Calculated properties

- clean Rh(111), band of the antisymmetric C-H stretch of CH3 bonded to two Rh (one mode per cell) at the reacting site after the step AlMe3 → AlMe2* + Me*, A_cell = 1.0 nm²: r2SCAN+rVV10 (remark: not checked against measurements; the product may have lower forms) infrared intensity (per cell, field normal to the surface) 0.1 km/mol
- hydrolytic cleavage of the aluminum–phosphorus bond of the AlP model compound AlCl2(H2O)-PH2 by H2O in an aqueous medium, model with 3 extra explicit waters, bond hydrolysis in pure water: PBE0-D3(BJ)/SMD//B3LYP-D4 (remark: this method missed its lab check; the metal has fewer neighbors than in many solids, so may react far more easily than its film; the metal may hold too few waters; ωB97M-V's barriers on metals are below measured ones) Gibbs energy barrier at 25 °C (largest rise from the reactants or any minimum reached first) 29.1 kJ/mol, log10 of the Eyring rate per bond in s⁻¹ (25 °C, in pure water) 7.7
- α-AlF3(01-12) (CN = 5 site), ligand transfer F* + SiCl3(CH3) → Cl* + SiFCl2(CH3), which hands Cl to a top Al atom (originally bonded to 5 F), A = 1.92 nm² per surface cell: HSE06-D3(BJ)//r2SCAN+rVV10 (remark: r2SCAN+rVV10 missed its lab check on barriers) activation barrier (from the adsorbed state) 0.36 eV, transition-state energy (relative to the separated reactants) -0.45 eV, reverse barrier (from the adsorbed products) 0.20 eV
- wurtzite GaN (space group P63mc), Fe on Ga's site next to Zn on Ga's site, in its lowest form at each charge: HSE (remark: its two charges lie on unlike sites or axes; not checked against measurements) transition level above the valence band top at a hydrostatic volume change of -1.5% (0/-1) 0.722 eV, transition level above the valence band top at a hydrostatic volume change of +1.5% (0/-1) 0.681 eV, transition level above the valence band top at -2% biaxial strain in the (001) plane (0/-1) 0.761 eV, transition level above the valence band top at +2% biaxial strain in the (001) plane (0/-1) 0.521 eV, transition level above the valence band top at -1% strain under uniaxial stress along [100] in the most favourable orientation (0/-1) 0.711 eV, transition level above the valence band top at +1% strain under uniaxial stress along [100] in the most favourable orientation (0/-1) 0.677 eV
- amorphous SiO2 with 4.1 OH per nm², surface O atom (bonded to Si, and to Ru of the adsorbate; 1.1 Å below the adsorbate-free surface's top heavy atom; one of 2 alike) beside the adsorbed product of the step O-H* + O-Ru(EtCp)* → (O)2Ru* + EtCpH (earlier: Ru(EtCp)(dmpd) binds at O-H and loses dmpd as Hdmpd; dmpd = 2,4-dimethylpentadienyl), coverage 0.69 per nm²: HSE06 ΔSCF on r2SCAN+rVV10 geometries (remark: its lab check passed, but had no case like this; one small patch, and a learned potential made the glass; the surface is metastable, as it has a lower form; the product may have lower forms) core-level O 1s binding energy (from the vacuum level of the adsorbate-free surface, calibrated to one measured line) 536.59 eV, core-level O 1s binding-energy shift (relative to the substrate's own line) -1.58 eV
- initially bare amorphous HfO2, with O replaced by 2 F at 7.5 per nm², recoil ejection of HfF from the surface, outward-normal kick to HfF (6× Hf-F surface bonds, Hf at −1.82 Å relative to the highest atom), 1.19 nm² cell area, 0 K, one trajectory, 8.571 eV recoil, fragment comprising the kicked atoms and ligands that remained bound to them, less any that dissociated: r2SCAN molecular dynamics (remark: may be off, as the trajectory didn't conserve energy well; a learned potential made the glass) rise of the departing fragment (at 344.33 fs) 3.50 Å, rise of the departing fragment (at 425.33 fs) 4.01 Å
- gaseous B(NHMe)3, name: tris(methylamino)borane: binary-encounter-Bethe (BEB) theory on G0W0 levels//ωB97X-D3(BJ) (remark: not checked against measurements) electron-impact ionization rate coefficient (Maxwellian electrons, kT = 2 eV) 6.7e-16 m³/s, electron-impact ionization rate coefficient (Maxwellian electrons, kT = 3 eV) 4.5e-15 m³/s, electron-impact ionization rate coefficient (Maxwellian electrons, kT = 5 eV) 2.7e-14 m³/s, electron-impact ionization rate coefficient (Maxwellian electrons, kT = 10 eV) 1.3e-13 m³/s
- C_i point defect near the interface of a-SiO2 on a-InGaZnO4, 1.4 Å deep in a-InGaZnO4 from interface 2, 1 Ga + 2 O bonded in charge state +2, 2 O + 1 Zn bonded in charge state 0: HISS (remark: one site in one model; a metastable level in HSE06; includes a wider rearrangement of the stack; the defect moves or rebonds away from this site; not converged with the cell's size; the same calculation in HSE06 missed its lab check) transition level above valence band of amorphous InGaZnO4 (+1/0) 1.95 eV